{"formula": "Sr2ZnTaO6", "sg": "C2/m", "xc": "r2SCAN", "Zn local moment [μ_B]": 0.14}
{"formula": "Ra2RhNbO6", "sg": "Fm-3m", "xc": "r²SCAN shifted to the HSE06 gap", "α_dir(589 nm) [per μm]": 0.00, "ideal solar cell efficiency for a 0.5 μm thick absorber with direct absorption only [%]": 5.0}
{"formula": "ZrNbCr₄", "sg": "F-43m, No. 216", "xc": "r2SCAN", "Zr-site Vzz [×10²¹ V/m²]": 0.00, "Nb-site Vzz [×10²¹ V/m²]": 0.00, "Cr-site Vzz [×10²¹ V/m²]": -1.31, "asymmetry parameter of the electric field gradient at Cr": 0.00, "absolute value of eQV_zz/h at the chromium nucleus [MHz]": 4.76, "highest-frequency Cr NQR line [MHz]": 2.38}
{"formula": "Ag₂O₃", "sg": "Fdd2, No. 43", "xc": "r2SCAN", "conduction-band effective mass [m0]": 1.00}
{"formula": "Rb₂MoO₄", "sg": "C2/m, No. 12", "xc": "r2SCAN", "first-neighbor distance r(Mo–O) [angstrom]": 1.77, "first-neighbor distance r(Rb–O) [angstrom]": 2.83}
{"formula": "Nb₆FeAl", "sg": "Pm-3, No. 200", "xc": "r2SCAN", "PDOS(EF) of niobium 4d orbitals per eV per atom of Nb": 0.81, "PDOS(EF) of iron 3d orbitals per eV per atom of Fe": 0.38, "PDOS(EF) of aluminum 3p orbitals per eV per atom of Al": 0.19}
{"formula": "Zn₄GaAl₇", "sg": "P-3m1, No. 164", "xc": "r2SCAN", "average Bader charge of Zn [e]": -0.40, "average Bader charge of Ga [e]": -0.48, "average Bader charge of Al [e]": 0.30}
{"formula": "MoCr₂Pt₉", "sg": "P4/mmm, No. 123", "xc": "r2SCAN", "E_f [eV per atom]": -0.3}
{"formula": "Fr₂GeP₂", "sg": "Ibam, No. 72", "xc": "r²SCAN+rVV10", "number of electrons in occupied 4s states per Ge atom": 1.3, "occupied Ge 4s band center relative to the valence band maximum [eV]": -9.34, "number of electrons in occupied 4p states per Ge atom": 2.5, "number of electrons in occupied 3p states per P atom": 4.1, "occupied P 3p band center relative to the valence band maximum [eV]": -1.93}
{"formula": "Pd₅Au₆Zn", "sg": "Immm, No. 71", "xc": "r2SCAN", "lightness (L*)": 80, "CIELAB red-green coordinate a*": 1, "b*": 5, "C*ab": 5}
{"formula": "Na2YBiS4", "sg": "P2/m", "xc": "r²SCAN shifted to the HSE06 gap", "refractive index at 589 nm approximately along c*": 2.56, "refractive index nb at 589 nm": 2.80, "refractive index at 589 nm in a direction 5° from the a axis": 2.80}
{"formula": "AuSnNb₂S₄", "sg": "P-3m1, No. 164", "xc": "r2SCAN", "D(EF) [per eV per atom]": 0.22}